DFT results

[r²SCAN] triclinic NiAl₆TiO₁₂ [P1̄], (1̄11) facet: surface energy = 1.87 J m-2
[r²SCAN] monoclinic Hf₅NbC₆ [C2/m], (101̄) facet: surface energy = 1.77 J m-2
[r2SCAN+rVV10] NiAs-type barium monoxide [P6₃/mmc], (112̄4) facet: surface energy = 0.80 J m-2
[r²SCAN] cubic Ca₃B₂N₄ [I2₁3], (312) facet (remark: may be polar): surface energy = 1.11 J m-2
[r²SCAN] trigonal Sc₃Fe₅Co [P3̄m1], (112̄1) facet: surface energy = 2.25 J m-2
[r2SCAN+rVV10] monoclinic NaAgMgSnO₄ [P2₁/c], (201) facet: surface energy = 1.21 J m-2
[r²SCAN] BiAsO3 [P21/c], (110) surface: surface energy = 0.20 J m-2
[r²SCAN] hexagonal HfTi₂N₃ [P6₃/mmc], (101̄8) facet: surface energy = 2.11 J m-2
[r²SCAN] trigonal CaCu₂Se₂ [P3̄m1], (011̄1) facet: surface energy = 0.28 J m-2
[r²SCAN] anatase hafnia, (102) facet: surface energy = 1.36 J m-2
[r2SCAN+rVV10] spinel magnesium indium selenide, (210) facet: surface energy = 0.55 J m-2
[r²SCAN] rhombohedral Fe₈Ga [R3̄], (21̄1̄3) facet: surface energy = 2.34 J m-2